First-principles data

Q: What does r2SCAN+rVV10 + harmonic transition-state theory on rescaled rev-vdW-DF2 geometries and vibrations give for N diffusion toward the bulk at the Pt(111) surface (N overlayer of areal density 10.6 nm⁻² (5 atoms per cell), most weakly held atom penetrating from its optimal site on the surface to its optimal site no more than 2.15 Å beneath it, remainder left adsorbed) (remark: not checked against measurements; metastable, as a structure with two adatoms bonded lies lower)?
A: The rate constant at 200 °C expressed as log₁₀(k/s⁻¹) is -4.5, the rate constant at 300 °C expressed as log₁₀(k/s⁻¹) is -1.4 and the rate constant at 400 °C expressed as log₁₀(k/s⁻¹) is 0.7.

Task: estimate the r2SCAN on HSE06 geometries result for Al_Ti-F_O in antiferrodistortive SrTiO3 (charge +1, spin 1/2, on the O site with 4 Sr and 2 Ti at a mean 2.49 Å, about C1 symmetry, nucleus: O with 2 Ti at 1.93 to 1.99 Å and 2 Sr at 2.65 to 2.66 Å, 2.83 Å from the atom with the most spin) (remark: some of the distortion may be the host's own).
Answer: ¹⁷O CQ -1.10 MHz and local spin population from Voronoi analysis 0.040 electrons